| Compound | Space group | System | Theory | Surface energy γ [J/m²] |
|---|---|---|---|---|
| Fe4Ir intermetallic | I4/m | (210) surface | DFT-r2SCAN | 2.63 |